Computed values

* ordered Hf0.5Zr0.5O2 in Pc, monoclinic, Cu substituting for Hf, net spin 4 μB at charge +1 and 3 μB at charge 0: DD-r2SCAN (remark: one charge is never the lowest (negative U); the same atoms are lower as another defect; the spin is unsure; such values missed their lab check) reorganization energy in charge state +1, from the optimized geometry of charge state 0 1.02 eV, Huang–Rhys factor in charge state +1, starting from the geometry of charge state 0 30, 1D effective phonon energy ħΩ, charge +1, +1/0 CCD 28 meV, reorganization energy in charge state 0, from the optimized geometry of charge state +1 1.02 eV, Huang–Rhys factor in charge state 0, starting from the geometry of charge state +1 29, 1D effective phonon energy ħΩ, charge 0, +1/0 CCD 29 meV
* alpha-Al2O3, pair made of F substituting for O and Mg substituting for Al, in its lowest form at each charge: HSE06 (remark: the pair may not be bound; not checked against measurements) trace of the relaxation volume tensor for q = -2, E_F at the VBM 11.5 Å³, relaxation volume at charge -2, Fermi level at the bottom of the conduction band -4.9 Å³, strain derivative of the defect formation energy, dE_f/dε, for biaxial tension in the (001) plane, q = -2, E_F at the VBM -501 meV/%, lowest slope of formation energy vs. tensile strain among defect orientations, uniaxial stress along [100], charge -2, Fermi level at the valence band maximum -193 meV/%, formation energy change per unit tensile strain under [100] uniaxial stress, highest value over orientations, q = -2, E_F at the valence band maximum -165 meV/%
* anatase TiO2 with 1 Mg for Ti and 2 F for O in 16 formula units, lowest arrangement found, stress-free, space group C2, the ideal anatase cell's axes a ≤ b: LDA (remark: not checked against measurements) cell length a 3.749 Å, lattice parameter b 3.749 Å, cell parameter along the c axis 9.481 Å, volume per formula unit 33.30 Å³
* the reaction cyclo[CH2CH2CH2CH2CH]* → cyclo[CH2CH2CH2CHCH]* + H* on Si-terminated NbSi2(10-12): harmonic transition-state theory on rev-vdW-DF2 (remark: this method missed its lab check on barriers) log10 of the forward rate constant in s⁻¹ at 200 °C 2.4, log10 of the forward rate constant in s⁻¹ at 300 °C 4.2, log10 of the forward rate constant in s⁻¹ at 400 °C 5.5, log10 of the backward rate constant in site⁻¹ s⁻¹ at 300 °C and unit coverages 5.0
* bare Cu(111), one impact of a neutral 50 eV Ar atom, incident along the normal, on a line that passes 0.71 Å from Cu at the top and 1.90 Å from Cu at the top, slab at 0 K: PBEsol molecular dynamics (remark: not checked against measurements; one trajectory, not a mean) number of the slab's bonds left broken (between the atoms that remain, after relaxing) 10, number of new bonds in the slab (between the atoms that remain, after relaxing) 5
* bare Co(0001), ordered monolayer of the phosphonic acid C2H7O3P (R-PO(OH)2 → RPO3H* + ½ H2, R = ethyl), 3.17 molecules per nm², 1 per cell: optB88-vdW on rev-vdW-DF2 geometries (remark: not checked against measurements; noisy by about 0.05 eV) work function of the surface without the monolayer 5.24 eV
* 6-atom Al cluster on a free-standing MoS2 monolayer with 1/16 of the top-layer S atoms removed, lowest form found, unreacted with the surface: rev-vdW-DF2 (remark: the same calculation in r2SCAN+rVV10 missed its lab check; each separated part has a vacancy of its own) binding energy per atom relative to isolated adatoms (positive = bound) 0.04 eV, adatom detachment energy (one atom, final state an isolated adatom) -0.13 eV, fragmentation energy into adsorbed clusters of 4 and 2 atoms -1.10 eV, fragmentation energy into adsorbed clusters of 3 and 3 atoms -0.98 eV
* low-density amorphous InGaZnO4 (5.24 g/cm³), Zn atom (bonded to 4 O at 1.93 to 2.03 Å) (the lower in coupling of 2 such), defect-free, quenched sample 5: r2SCAN (remark: such values missed their lab check; a learned potential made the glass) ⁶⁷Zn NMR quadrupolar coupling parameter C_Q -19.7 MHz, EFG tensor asymmetry 0.51
* gaseous ZrF4(CO), name: carbonyltetrafluorozirconium: ωB97X-D3(BJ) shortest central atom–ligand distance d(Zr–F) 1.900 Å, largest Zr–F separation between centre and ligand 1.912 Å, distance between the zirconium and carbon atoms 2.724 Å, narrowest C–Zr–F angle 76 degrees, largest C–Zr–F bond angle 180 degrees, smallest angle subtended at zirconium by two bonded fluorine atoms 104 degrees
* NH2/H-terminated AlN(10-10) (one NH2 on each top-layer Al, one H on each top-layer N), C atom (in C4H10AlO; bonded to H, O and 2 C) of the adsorbed product of the step N-H* + AlMe2(OiPr) → N-AlMe(OiPr)* + CH4, coverage 1.08 per nm²: HSE06 ΔSCF on r2SCAN+rVV10 geometries (remark: not checked against measurements; the product may have lower forms) C 1s BE shift from gas-phase DMAI (reference atom: C bonded to H, O and 2 C) -1.01 eV
* initially bare (100) surface of MgO after replacing 0.7 O per nm² with 2 F each, 1.41 nm² cell: HSE06//r2SCAN+rVV10 E_VBM − E_vac for the upper half of the slab -6.53 eV, conduction band minimum of the slab's upper half relative to vacuum -1.16 eV
* magnesium- and silicon-codoped wurtzite GaN, with 16.7% and 16.7% of cation sites occupied, respectively, (0001) film at 0% biaxial strain, one quasi-random Ga32Mg8Si8N48 cell, single domain: PBEsol (remark: not checked against measurements) elastic stiffness C11 322 GPa, elastic stiffness C12 123 GPa, elastic stiffness C13 94 GPa, elastic stiffness C33 339 GPa, elastic stiffness C44 88 GPa
* LaAg3Al2 in P6/mmm, hexagonal, r2SCAN structure: HSE06 + Boltzmann transport with a constant mean free path (remark: the same calculation in r2SCAN missed its lab check) ordinary R_H (B ∥ a, B → 0, 295 K) 1.45 ×10⁻¹⁰ m³/C, low-field ordinary Hall coeff. (295 K, B ∥ c, n-type negative) 3.48 ×10⁻¹⁰ m³/C, orientation-averaged normal Hall coefficient at 295 K (low field, negative for n-type conduction) 2.13 ×10⁻¹⁰ m³/C
* gaseous PBr2, name: phosphorus dibromide: ωB97M-V//ωB97X-D3(BJ) (remark: not checked against measurements) vertical ionization potential 8.51 eV, adiabatic ionization energy 8.36 eV, electron affinity at the fixed neutral geometry 1.63 eV, electron affinity E(optimized neutral) − E(optimized anion) 1.85 eV, anion VDE 1.99 eV
* gaseous InMe3(C2H4)⁺, doublet, cation of: (ethylene)trimethylindium: ωB97X-D3(BJ) q_Hirshfeld(In) 0.66 e, least positive methyl ligand charge (Hirshfeld) -0.06 e, maximum Hirshfeld charge on a single methyl ligand 0.20 e, Hirshfeld charge of the ethene ligand 0.26 e, unpaired spin population on indium from Hirshfeld analysis 0.13, lowest Hirshfeld ligand spin population ρ_s(CH3) 0.04
* 4H-SiC in P6_3mc, hexagonal, Zn interstitial, 4H polytype, charge +2: HSE06 on-site force constant of Zn along the softest direction 21.9 eV/Å², intermediate principal value of the onsite force-constant tensor Φ_ii of the zinc atom 21.9 eV/Å², largest eigenvalue of the on-site force-constant matrix of Zn 22.3 eV/Å²
* the gas-phase ligand exchange AlH(CH3)2 + AlH3 → AlH2(CH3) + AlH2(CH3): ωB97X-D3(BJ) entropy of reaction at 298 K and 1 bar 15.9 J/(mol K), ΔZPVE from reactants to products 1.0 kJ/mol
* wurtzite AlN with Cr on 33.3% of the cation sites, stress-free, one quasi-random Al32Cr16N48 cell, lowest unconstrained path found for polarization reversal in 48 formula units: r2SCAN (remark: not checked against measurements; a structure has almost no gap, so the k-mesh may be too coarse; the saddle is unconfirmed; an electronic state is unsure) polarisation switching barrier 80.1 meV per formula unit
* one Y atom on a free-standing pristine MoS2 monolayer with the trigonal prismatic 1H structure: r2SCAN+rVV10 (remark: not checked against measurements) permeation barrier across the sheet, referenced to the landing site 4.38 eV
* gas-phase dissociative ionization e⁻ + AcOMe → CH3C(O)OCH2 + H⁺ + 2 e⁻, parent molecule: methyl acetate: r2SCAN-D4//ωB97X-D3(BJ) (remark: a structure keeps a stray imaginary mode) thermodynamic threshold energy at 0 K 17.56 eV
* antiparallel bilayer ZrSe2 with eclipsed interfacial anions (AbC CbA stacking), at -4% biaxial strain, sites lettered from the bottom, anions in capitals: rev-vdW-DF2 (remark: not checked against measurements; rough, as the gap is nearly or fully closed; sensitive to the choice of valence shells) ΔE vs. AbC AcB stacking 66.06 meV per unit cell, interlayer spacing d (between the facing atomic planes) 3.518 Å
* Ta in Im-3m, cubic, step along [1-10] on the (110) surface, unreconstructed, one layer high, from the vicinal (9 9 -2) surface with terraces 14.8 Å wide: RPBE on rescaled PBEsol geometries (remark: such dipoles came out smaller than the few measured ones) dipole moment per step-edge period μ_step (positive for a work function decrease) 0.636 D
* Mo(PF3)6 adsorbed on Si-terminated t-MoSi2(112): r2SCAN+rVV10//rev-vdW-DF2 (remark: the same calculation in rev-vdW-DF2 missed its lab check on binding energies) free energy of adsorption with harmonic vibrational contributions at 200 °C and 10 Pa 0.81 eV, free energy of adsorption with harmonic vibrational contributions at 300 °C and 10 Pa 1.10 eV, free energy of adsorption with harmonic vibrational contributions at 400 °C and 10 Pa 1.39 eV
* Hf0.5Zr0.5O2, tetragonal, S.G. P42/nmc, cation sites 6.25% La and 6.25% Ta, clamped to the polar phase's (001) plane at -2% biaxial strain, in its own lowest orientation, one quasi-random Hf14Zr14La2Ta2O64 cell: r2SCAN (remark: not checked against measurements; the tetragonal cell is distorted, and is tetragonal only on average) min(a_pc, b_pc, c_pc) 4.987 Å, b_pc (a_pc ≤ b_pc ≤ c_pc) 5.185 Å, maximum pseudocubic lattice parameter 5.359 Å
* SiMe3F adsorbed on bare C54-TiSi2(001), coverage 0.64 per nm², intact: rev-vdW-DF2 (remark: not checked against measurements; the thin slab distorts; the surface is metastable, as it has a lower form; at best metastable, as a reacted form is lower in r2SCAN+rVV10) adsorption energy (negative if bound) -0.87 eV
* elementary step SiHN(C(CH3)(NCH3))(CH3)* → SiH* + Me-amd* on CsCl-structured RuSi(110) with mixed Ru/Si termination, Me-amd: N,N'-dimethylacetamidinate: harmonic transition-state theory on rev-vdW-DF2 (remark: this method missed its lab check on barriers) log10 of the forward rate constant in s⁻¹ at 200 °C 7.6, log10 of the forward rate constant in s⁻¹ at 300 °C 8.4, log10 of the forward rate constant in s⁻¹ at 400 °C 9.0, log10 of the backward rate constant in site⁻¹ s⁻¹ at 300 °C and unit coverages 10.1
* indium gallium oxide (amorphous, 1 In per 2 Ga), O atom (bonded to 2 In and 2 Ga; 2.81 Å from the defect) at an O vacancy holding one H (charge -1; as H on metal; the missing O was bonded to 1 In and 3 Ga; nearest metals In at 2.0 Å, Ga at 2.1 Å, Ga at 2.2 Å, Ga at 2.4 Å and Ga at 3.2 Å): HSE06 on r2SCAN geometries (remark: such values missed their lab check; a learned potential made the glass; metals trap two of the electrons, and in HSE06 such forms are almost never as stable as charge +1) nuclear quadrupole coupling constant C_Q of ¹⁷O -2.61 MHz
* the reactant complex of the gas-phase protolysis TaF5 + HCl → TaClF4 + HF, singlet: PBE0-D3(BJ)//ωB97X-D3(BJ) (remark: not checked against measurements) 298 K enthalpy referenced to the isolated reactants -22.3 kJ/mol
* regular As-As bond near the Al2O3/As-terminated In0.5Ga0.5As(001) interface, 1.2 Å into the In0.5Ga0.5As from interface 1, the upper As-terminated (001) face of In0.5Ga0.5As against Al2O3, total charge 0, reaction: among the atoms of As-As + H2, a step that breaks As-As and H-H and forms As-H and As-H: r2SCAN (remark: one path at one site in one model; a more direct path may be much lower; only H's modes are counted, with one too many at the saddle; not checked against measurements) ZPE correction to the forward barrier (H) -0.023 eV, zero-point vibrational energy (ZPVE) correction to the forward barrier height, deuterium case -0.016 eV, zero-point contribution to the barrier of the back reaction with hydrogen -0.073 eV, ΔE_ZPE,rev (D) -0.052 eV, ΔZPE of reaction for H 0.050 eV, ZPE correction to the reaction energy (D) 0.035 eV
* isolated neutral H–Cd atom pair, lowest electronic state found, head-on collision, by centre-of-mass energy: scalar-relativistic LDA (remark: not checked against measurements) minimum interatomic separation R_min in a collision at 1 eV 1.268 Å, minimum interatomic separation R_min in a collision at 3 eV 1.149 Å, minimum interatomic separation R_min in a collision at 10 eV 0.949 Å, minimum interatomic separation R_min in a collision at 30 eV 0.735 Å, minimum interatomic separation R_min in a collision at 100 eV 0.517 Å, minimum interatomic separation R_min in a collision at 300 eV 0.350 Å
* monoclinic HfO2 in P2_1/c, monoclinic, Hg substituting for Hf, net spin 1 μB at charge -3 and 0 μB at charge -4, in a metastable form at charge -4: r2SCAN (remark: one charge is never the lowest (negative U); such values missed their lab check) reorganization energy in charge state -3, from the optimized geometry of charge state -4 1.79 eV
* amorphous Ga2O3 (a-Ga2O3), Ga atom (neighbours O at 1.85, 1.89, 1.93 and 1.97 Å; nearest metal Ga at 2.87 Å; 2.0 Å from the defect) at an O vacancy (charge +1; the missing O was bonded to 3 Ga; nearest metals Ga at 1.7 Å, Ga at 2.0 Å, Ga at 2.3 Å, Ga at 3.1 Å and Ga at 3.6 Å): LAK on r2SCAN geometries (remark: not checked against measurements; a learned potential made the glass; the isotropic part lacks core polarization; this form is never the stable one in HSE06) ⁶⁹Ga isotropic hyperfine coupling constant 226 MHz, smallest-magnitude principal value of the ⁶⁹Ga hyperfine tensor 208 MHz, ⁶⁹Ga hyperfine tensor eigenvalue of second-largest magnitude 210 MHz, ⁶⁹Ga hyperfine principal value (largest in magnitude) 261 MHz